{"formula": "polar orthorhombic (Pca21) ZrO2 with Sr on 3.12% of the cation sites and Nb on 6.25% of the cation sites", "case": "stress-free, one quasi-random Zr29Nb2SrO64 cell", "xc": "r²SCAN+rVV10", "effective coordination number of Nb": 6.5, "average bond length lav of Nb [Å]": 2.047, "effective coordination number of Zr": 6.7, "average bond length lav of Zr [Å]": 2.145, "effective coordination number of Sr": 6.9, "average bond length lav of Sr [Å]": 2.388}
{"formula": "Mg,Nb-codoped polar orthorhombic HfO2 (Pca2₁) with 6.25% Mg and 12.5% Nb on the cation sites", "case": "stress-free, Hf26Nb4Mg2O64 SQS supercell, one configuration", "xc": "r²SCAN+rVV10", "effective coordination number of Nb": 6.4, "average bond length lav of Nb [Å]": 2.038, "effective coordination number of Hf": 6.7, "average bond length lav of Hf [Å]": 2.125, "effective coordination number of Mg": 6.2, "average bond length lav of Mg [Å]": 2.144}